DFT results

crystal & system & method & remark & result \\
\hline
clean W(110) surface & reaction HfCl4 → HfCl3* + Cl* at a full inhibitor layer of 3-hexyne (bound by hexyne → C6H9* + ½ H2; 3.4 per nm²), less one molecule per cell,, A = 1.48 nm², P = 10 Pa & transition-state theory on r2SCAN+rVV10 & not checked against measurements; from a constrained structure, not a true saddle; the top may be a constrained point on the way into the layer; with estimated vibrations & Arrhenius activation energy of the reaction from the adsorbed state (250 °C) 0.15 eV; log10 of the prefactor of the reaction from the adsorbed state in s⁻¹ (250 °C) 12.1; log10 of the rate constant of the reaction from the adsorbed state in s⁻¹ (250 °C) 10.7; log10 of the reverse rate constant in s⁻¹ (250 °C) -2.3; log10 of the reaction probability per collision (250 °C) -1.0 \\
a-SiO$_2$ with a surface OH coverage of 4.1 per nm² & reaction Mo(CO)6 → Mo(CO)5* + CO at a full inhibitor layer of trimethoxy(phenyl)silane (bound by SiPh(OMe)3 + H* → SiC8H11O2* + CH4O; 2.1 per nm²), less one molecule per cell,, A = 1.45 nm², P = 10 Pa & transition-state theory on optB88-vdW//r2SCAN+rVV10 & not checked against measurements; one patch of a glass that a learned potential made; the reference layer relaxed to a lower form; the slab has a lower form; with estimated vibrations & Arrhenius activation energy of the reaction from the adsorbed state (250 °C) 1.22 eV; log10 of the rate constant of the reaction from the adsorbed state in s⁻¹ (250 °C) 0.5; log10 of the reverse rate constant in s⁻¹ (250 °C) 8.1; log10 of the rate constant of desorption of the gaseous product in s⁻¹ (250 °C) 12.8; log10 of the reaction probability per collision (250 °C) -7.8 \\
clean Cu(111) surface & reaction [C5H7O2]* + HfCpCl3 → Cl* + [C5H7O2]Hf(C5H5)Cl2* (HfCpCl3 = trichloro(cyclopentadienyl)hafnium) at a full inhibitor layer of acetylacetone (enol) (bound by Hacac → C5H7O2* + ½ H2; 2.7 per nm²), A = 1.48 nm², P = 10 Pa & transition-state theory on r2SCAN+rVV10 & not checked against measurements; from a constrained structure, not a true saddle; the top may be a constrained point on the way into the layer; with estimated vibrations & Arrhenius activation energy of the reaction from the adsorbed state (250 °C) 0.93 eV; log10 of the prefactor of the reaction from the adsorbed state in s⁻¹ (250 °C) 12.5; log10 of the rate constant of the reaction from the adsorbed state in s⁻¹ (250 °C) 3.6; log10 of the reaction probability per collision (250 °C) -6.2 \\
a-Al$_2$O$_3$ with a surface OH coverage of 7.2 per nm² & reaction Ru(chd)(CO)3 → Ru(chd)(CO)2* + CO (Ru(chd)(CO)3 = tricarbonyl(1,3-cyclohexadiene)ruthenium), A = 1.11 nm², P = 10 Pa & transition-state theory on HSE06-D3(BJ)//r2SCAN+rVV10 & r2SCAN+rVV10 missed its lab check on sticking probabilities; one patch of a glass that a learned potential made; other bonds change too; the slab has a lower form & Arrhenius activation energy of the reaction from the adsorbed state (250 °C) 1.59 eV; log10 of the rate constant of the reaction from the adsorbed state in s⁻¹ (250 °C) -1.9; log10 of the reverse rate constant in s⁻¹ (250 °C) 5.5; log10 of the reaction probability per collision (250 °C) -11.7 \\
clean (100) surface of TiN & reaction [C4H9S]* + Mo(PhEt)2 → [C4H9S]Mo(PhEt)* + PhEt (Mo(PhEt)2 = bis(ethylbenzene)molybdenum) at a full inhibitor layer of butanethiol (bound by BuSH → C4H9S* + ½ H2; 5.6 per nm²), less one molecule per cell,, A = 1.78 nm², P = 10 Pa & transition-state theory on rev-vdW-DF2//r2SCAN+rVV10 & not checked against measurements; from a constrained structure, not a true saddle; its electronic state is in doubt; the reference layer relaxed to a lower form; with estimated vibrations & Arrhenius activation energy of the reaction from the adsorbed state (250 °C) 3.62 eV; log10 of the rate constant of the reaction from the adsorbed state in s⁻¹ (250 °C) -22.1 \\
clean Ru(0001) surface & reaction [C4H7O]* + Ru(PhEt)(Et-chd) → [C4H7O]Ru(PhEt)* + Et-chd (Ru(PhEt)(Et-chd) = (1-ethyl-1,4-cyclohexadiene)(ethylbenzene)ruthenium) at a full inhibitor layer of butanal (bound by butanal → C4H7O* + ½ H2; 3.8 per nm²), A = 1.57 nm², P = 10 Pa & transition-state theory on r2SCAN+rVV10 & not checked against measurements; from a constrained structure, not a true saddle; with estimated vibrations & Arrhenius activation energy of the reaction from the adsorbed state (250 °C) 2.10 eV; log10 of the prefactor of the reaction from the adsorbed state in s⁻¹ (250 °C) 15.0; log10 of the rate constant of the reaction from the adsorbed state in s⁻¹ (250 °C) -5.2; log10 of the reaction probability per collision (250 °C) -16.6 \\
a-HfO$_2$ with a surface OH coverage of 6.7 per nm² & reaction [C2H5S]* + HfCp(NMe2)3 → NMe2* + [C2H5S]Hf(C5H5)(NMe2)2 (HfCp(NMe2)3 = (cyclopentadienyl)tris(dimethylamido)hafnium) at a full inhibitor layer of ethanethiol (bound by EtSH + OH* → C2H5S* + H2O; 3.3 per nm²), less one molecule per cell,, A = 1.19 nm², P = 10 Pa & transition-state theory on optB88-vdW//r2SCAN+rVV10 & not checked against measurements; a lower path may exist; from a constrained structure, not a true saddle; one patch of a glass that a learned potential made; the products lie above the transition state; with estimated vibrations & Arrhenius activation energy of the reaction from the adsorbed state (250 °C) 1.04 eV; log10 of the rate constant of the reaction from the adsorbed state in s⁻¹ (250 °C) -2.0; log10 of the reverse rate constant in s⁻¹ (250 °C) 5.7; log10 of the reaction probability per collision (250 °C) -7.7 \\
a-Si$_3$N$_4$ with 4.3 NH$_2$/nm² and 4.3 NH/nm² & reaction N-H* + Hf(NMe2)4 → N-Hf(NMe2)3* + HNMe2 (Hf(NMe2)4 = tetrakis(dimethylamido)hafnium) at a full inhibitor layer of methanesulfonic acid (bound by MeSO3H + NH2* → CH3SO3* + NH3; 3.4 per nm²), A = 1.16 nm², P = 10 Pa & transition-state theory on HSE06-D3(BJ)//r2SCAN+rVV10 & not checked against measurements; its edge-sharing tetrahedra may be unusually reactive; one patch of a glass that a learned potential made; the slab has a lower form; with estimated vibrations & Arrhenius activation energy of the reaction from the adsorbed state (250 °C) 2.27 eV; log10 of the rate constant of the reaction from the adsorbed state in s⁻¹ (250 °C) -8.8; log10 of the reaction probability per collision (250 °C) -25.7 \\